crystal & functional & remark & harmonic Gibbs free energy of adsorption at 10 Pa and 200 °C [eV] & harmonic Gibbs free energy of adsorption at 10 Pa and 300 °C [eV] & harmonic Gibbs free energy of adsorption at 10 Pa and 400 °C [eV] \\
\hline
cyclo[CH$_2$CH$_2$CH$_2$CH$_2$CH$_2$CH$_2$CHCH] on the Al/Cu-terminated θ-CuAl$_2$(101) surface & optB88-vdW//rev-vdW-DF2 & the same calculation in rev-vdW-DF2 missed its lab check on binding energies & 0.51 & 0.77 & 1.02 \\